Simulation summary

Calculations on a neutral vacant Pd site in rhombohedral Mg4Pd3 in R-3, no. 148 (28-atom cell) with r2SCAN (remark: doubtful) yield a density of states within about 0.4 eV of the Fermi level of 0.370 states/eV per atom.
Calculations on a neutral vacant Se site (site 5 of 6) in monoclinic MoPdSe6Zr in Cm, no. 8 (27-atom cell) with r2SCAN+rVV10 yield a density of states within about 0.4 eV of the Fermi level of 0.319 states/eV per atom.
With PBEsol, we obtain for Na substituting for Si in C40 TaSi2 in P6422 (16.7% Na) a density of states within about 0.4 eV of the Fermi level of 0.470 states/eV per atom.
Calculations on a neutral vacant Ta site (site 2 of 5) in tetragonal MoTa14W in P4/mmm, no. 123 (32-atom cell) with HSE06 yield a density of states within about 0.4 eV of the Fermi level of 0.945 states/eV per atom.
With r2SCAN, we obtain for Ge substituting for Al in TiPtAl in P63/mmc (1 in 12) a density of states within about 0.4 eV of the Fermi level of 0.684 states/eV per atom.
Calculations on a substitutional Sb impurity at the Si site in tetragonal Rh4Si2Y in P4_2/mnm, no. 136 (1 in 8) with r2SCAN yield a density of states within about 0.4 eV of the Fermi level of 0.595 states/eV per atom.
Calculations on orthorhombic In2NiY in Cmcm, no. 63 with HSE06 yield a density of states within about 0.4 eV of the Fermi level of 0.355 states/eV per atom, a shear modulus (Hill average) of 44.60 GPa, a Young's modulus (Hill average) of 114.2 GPa, a Poisson's ratio (Hill average) of 0.281, a longitudinal speed of sound in a polycrystal of 4.388 km/s and a transverse speed of sound in a polycrystal of 2.423 km/s.
With HSE06+D3(BJ), we obtain for a substitutional O impurity at the S site (next to 1 Nb and 2 Ta) in orthorhombic Nb2S8TaW in Pmm2, no. 25 (1 in 16) a density of states within about 0.4 eV of the Fermi level of 0.312 states/eV per atom.
Calculations on a neutral Y antisite on the Pt site in orthorhombic PtRhY in Imma, no. 74 (36-atom cell) with PBEsol (remark: doubtful: it relaxed to a cell whose proportions differ from the given one's by over 8%) yield a density of states within about 0.4 eV of the Fermi level of 0.718 states/eV per atom.
Calculations on a substitutional Hf impurity at the Ru site in CsCl-type RuV (12.5% Hf) with PBEsol yield a density of states within about 0.4 eV of the Fermi level of 1.287 states/eV per atom.
Calculations on a neutral Ga self-interstitial in rhombohedral B4GaP5 in R3m, no. 160 (40-atom cell) with LDA (remark: doubtful: the average over energy may be far from the value at the Fermi level itself, and can even change the other way) yield a density of states within about 0.4 eV of the Fermi level of 0.081 states/eV per atom.
With PBEsol, we obtain for a substitutional Al impurity at the Pt site (site 3 of 4) in tetragonal InPt9Sn2 in P4/mmm, no. 123 (1 in 36) a density of states within about 0.4 eV of the Fermi level of 0.348 states/eV per atom.
Calculations on Zn substituting for Al in Mo3Al2C in P4132 (1 in 16) with r2SCAN (remark: doubtful: the cells may differ in a second way, such as a distortion that only some of them made, so their differences needn't come from the stated change) yield a density of states within about 0.4 eV of the Fermi level of 0.597 states/eV per atom.
With r2SCAN, we obtain for neutral interstitial N in orthorhombic C3Nb2Zr in Immm, no. 71 (30-atom cell) a density of states within about 0.4 eV of the Fermi level of 0.297 states/eV per atom.
With HISS, we obtain for orthorhombic BPt3 in P222_1, no. 17 a density of states within about 0.4 eV of the Fermi level of 0.327 states/eV per atom.
With r2SCAN, we obtain for a substitutional Ti impurity at the Hf site (8-fold site) in hexagonal Ge3Hf5 in P6_3/mcm, no. 193 (10% Ti) a density of states within about 0.4 eV of the Fermi level of 0.473 states/eV per atom.
Calculations on monoclinic Cu2NiPd4 in C2/m, no. 12 with BEEF-vdW yield a density of states within about 0.4 eV of the Fermi level of 1.100 states/eV per atom, a spin polarisation near the Fermi level of -31.37 % and a largest spin moment on one atom of 0.755 μB.
Calculations on a substitutional Sn impurity at the Al site in rhombohedral Al3La2Pt in R-3m, no. 166 (1 in 12) with TM yield a density of states within about 0.4 eV of the Fermi level of 0.599 states/eV per atom.
With LDA, we obtain for rhombohedral As2BaCu4 in R-3m, no. 166 a density of states within about 0.4 eV of the Fermi level of 0.265 states/eV per atom.
With r2SCAN+rVV10, we obtain for a neutral vacant Ti site (site 2 of 3) in tetragonal CoMn4Ti5 in P4/mmm, no. 123 (40-atom cell) (remark: doubtful) a density of states within about 0.4 eV of the Fermi level of 0.848 states/eV per atom, a spin polarisation near the Fermi level of -43.21 %, a net spin moment of the cell of 19.27 μB and a largest spin moment on one atom of 2.821 μB.
With OFR2, we obtain for Sc3NiAl5 in P31m a density of states within about 0.4 eV of the Fermi level of 0.368 states/eV per atom.
Calculations on a substitutional Hg impurity at the Al site (next to 10 Al) in triclinic Al11LaMn in P-1, no. 2 (1 in 22) with r2SCAN+rVV10 yield a density of states within about 0.4 eV of the Fermi level of 0.434 states/eV per atom.
With PBEsol, we obtain for a neutral Ge vacancy (site 2 of 9) in Ge9Si2C in P3m1 (48-atom cell) a density of states within about 0.4 eV of the Fermi level of 0.188 states/eV per atom.
Calculations on Sb substituting for Rh in Ca3CoRhO6 in R-3c (1 in 4) with optPBE-vdW (remark: doubtful: the run may have ended in a false, metastable or unconverged electronic or spin state) yield a density of states within about 0.4 eV of the Fermi level of 0.396 states/eV per atom and a spin polarisation near the Fermi level of -75.31 %.
Calculations on tetragonal AlTi2Zn in P4/mmm, no. 123 with LDA yield a density of states within about 0.4 eV of the Fermi level of 0.940 states/eV per atom.
Calculations on Mo3VS5Se3 in P3m1 with HSE06+D3(BJ) yield a density of states within about 0.4 eV of the Fermi level of 0.045 states/eV per atom, a spin polarisation near the Fermi level of 9.37 % and a largest spin moment on one atom of 1.125 μB.
With optPBE-vdW, we obtain for Ba7Al13 in P-3m1 a density of states within about 0.4 eV of the Fermi level of 0.474 states/eV per atom.
Calculations on a neutral vacant Fe site in cubic FeIr2Mg in Fm-3m, no. 225 (32-atom cell) with r2SCAN+rVV10 yield a density of states within about 0.4 eV of the Fermi level of 0.632 states/eV per atom, a spin polarisation near the Fermi level of 18.37 %, a net spin moment of the cell of 29.77 μB and a largest spin moment on one atom of 3.365 μB.
Calculations on a neutral Ti antisite on the Nb site in tetragonal N4NbTi4 in I4/m, no. 87 (36-atom cell) with HSE12 yield a density of states within about 0.4 eV of the Fermi level of 0.301 states/eV per atom.
Calculations on GaSe in Fm-3m with HSE06 (remark: doubtful) yield a density of states within about 0.4 eV of the Fermi level of 0.348 states/eV per atom.
With vdW-DF3-opt2, we obtain for triclinic Co2Sn13 in P-1, no. 2 a density of states within about 0.4 eV of the Fermi level of 0.446 states/eV per atom.
Calculations on Na substituting for Hf (site 3 of 3) in Hf5Ti2C7 in P-1 (1 in 10) with BLYP yield a density of states within about 0.4 eV of the Fermi level of 0.275 states/eV per atom.